At the revPBE level, ordered Mg0.5Zn0.5O (P3m1) shows a lowest optical phonon at the zone centre (negative if imaginary) of 127.0 cm⁻¹.

According to WC, Si5C4Ge (Imm2) (-3% uniaxial strain along [010]) has a density of states within about 0.2 eV of the Fermi level of 0.081 states/eV per atom.

At the DFT (PBEsol) level, BiNiO6Sc2 (R3) shows a volume of 12 Å³/atom.

At the rev-vdW-DF2 level, ordered Sn0.125Ge0.875Se (Cm) (-1% uniaxial strain along [100]) shows a volume of 24 Å³/atom.

At the DFT (PBEsol) level, HgPbS2 (P3m1) shows a hole mass (harmonic mean over directions) of 0.700 m_e.

Experimentally, ZrO2 (tetragonal, P42/nmc) has a smallest direct gap of 5.87 eV (film, nanostructure, 5 nm layers in Al2O3 nanolaminate, Al2O3 absorption subtracted, optical transmission and reflection). At the GW (G0W0 from PBE) level, t-zirconia (+3% uniaxial strain along [110], other dimensions held) shows a computed smallest direct gap of 5.337 eV.

According to WC, Co3Ni2Si10 (I4/mmm) has a density of states within about 0.4 eV of the Fermi level of 0.216 states/eV per atom.

According to DFT-LDA, ordered Si0.5Sn0.5 (Pm-3m) (remark: doubtful) has a density of states within about 0.2 eV of the Fermi level of 0.519 states/eV per atom.

At the PBE+U level, KLaNiO3 (C2/m) shows a largest spin moment on one atom of 1.620 μB.

At the r2SCAN meta-GGA level, B3N2As (Imm2) shows a density of 4.548 g/cm³, a mean distance to the nearest neighbour of 1.662 Å, a lattice constant a of 2.856 Å, a lattice constant b of 8.592 Å, a lattice constant c of 4.029 Å and a mean distance from the N site to its 4 nearest neighbours of 1.661 Å.

According to optB88-vdW, PtW (P4/mmm) (-4.5% uniaxial strain along [110], other dimensions held) has a density of states within about 0.2 eV of the Fermi level of 0.661 states/eV per atom, a mean Fermi velocity of 4.947 10⁵ m/s, an energy relative to the unstrained cell of 42.72 meV/atom and a uniaxial stress, positive in tension of -20.38 GPa.

At the DFT (PBE) level, C2TiV (Imma) shows a volume of 10 Å³/atom.

At the DFT (PBEsol) level, Pb2ZrRuO6 (Amm2) (remark: doubtful) shows a largest spin moment on one atom of 0.739 μB.

According to PET-OMAD-S (machine-learned potential), Tl2InSbS4 (I-42m) has a volume of 27 Å³/atom.

At the revTPSS level, ordered Hf0.25Zr0.25Ti0.5S2 (Cmm2) (remark: doubtful: the gap is so narrow that the bands may be inverted) shows an electron effective mass of 0.33 m_e.

At the PET-OMAD-S (machine-learned potential) level, Cu2CdGeTe4 (I-4) (-0.75% biaxial strain in the (110) plane) shows a volume of 28 Å³/atom.

According to DFT (PBEsol), Zr2CN (C2/m) has a density of states within about 0.4 eV of the Fermi level of 0.257 states/eV per atom and an energy relative to the C2/m order of 1.137 meV/atom.

At the PBE+D3(BJ) level, HfSe8Sn3 (P-3m1) (-2.4% biaxial strain in the (0001) plane) shows a strain normal to the (0001) plane of 2.224 %.

At the DFT (PBE) level, CsNbO6W (Imma) (+3% biaxial strain in the (100) plane) shows a hole mass (harmonic mean over directions) of 1.683 m_e, an energy relative to the unstrained cell of 22.33 meV/atom and a mean in-plane stress, positive in tension of 7.212 GPa.

At the DFT (PBE) level, Ca3H2I4 (I4/mmm) (at 6 GPa) shows a computed band gap of 1.7 eV.

According to DFT (PBEsol), tungsten diboride (R-3m) has a resistivity times mean free path, ρλ (along c) of 6.459 10⁻¹⁶ Ω m².

According to revPBE, ordered Hf0.75Zr0.25N (Pm-3m) has a density of states within about 0.2 eV of the Fermi level of 0.334 states/eV per atom, a shear modulus (Hill average) of 150.5 GPa, a Young's modulus (Hill average) of 377.6 GPa, an elastic constant C11 of 547.6 GPa, an elastic constant C12 of 111.0 GPa and an elastic constant C44 of 116.8 GPa.

According to DFT (PBEsol), IrLi2S3 (C2/m) has a volume of 21 Å³/atom.

According to DFT (PBE), a sheet of Ga2SeS (remark: doubtful) has an ionization potential of 6.1 eV.

According to PET-OMat-S (machine-learned potential), CoGe2LaMn (I-4m2) (remark: not the ground state) has a shear modulus (Hill average) of 49.85 GPa, a Young's modulus (Hill average) of 126.9 GPa, an elastic constant C11 of 158.0 GPa, an elastic constant C12 of 52.35 GPa, an elastic constant C13 of 72.42 GPa and an elastic constant C33 of 129.3 GPa.

At the DFT (PBEsol) level, Al3Cu2Pt (P4/mmm) (on the lattice of NiCu2Al3) shows a resistivity times mean free path, ρλ (along c) of 16.01 10⁻¹⁶ Ω m².

At the Tersoff (force field) level, ordered Si0.5Ge0.5 (Amm2) shows a lowest optical phonon at the zone centre (negative if imaginary) of 124.1 cm⁻¹.

At the PBE+U level, Ba3Mn2O7 (I4/mmm) shows a largest spin moment on one atom of 3.490 μB.

According to DFT (PBE), As2Dy4Ge5Ni4 (I4/mmm) has a formation energy of -0.7 eV/atom.

At the PET-OMat-S (machine-learned potential) level, Co5Fe4Pt (Cmmm) shows a lowest optical phonon at the zone centre (negative if imaginary) of -97.26 cm⁻¹.

At the DFT-LDA level, AlGaNSb (R3m) (remark: doubtful) shows a mean Fermi velocity of 11.40 10⁵ m/s.

In the lab, SiO2 (P3121) shows a shear modulus of 45 GPa (quartz), a Young's modulus of 76 GPa (quartz, single crystal, whisker, along whisker axis), a C11 of 86.74 GPa (quartz, single crystal, 298 K), a C12 of 7.1 GPa (α-quartz, single crystal), a C13 of 11.9 GPa (α-quartz, 298 K, constant electric field) and a C33 of 105.7 GPa (quartz, single crystal). At the non-SCC DFTB (tight binding) level, alpha-quartz SiO2 (P3121) shows a shear modulus (Hill average) of 35.22 GPa, a Young's modulus (Hill average) of 71.49 GPa, an elastic constant C11 of 73.74 GPa, an elastic constant C12 of 1.79 GPa, an elastic constant C13 of 0.51 GPa and an elastic constant C33 of 68.17 GPa.